fluorite-type MgF2 (Fm-3m); RPA@r2SCAN; energy relative to the rutile structure: 152.8 meV/atom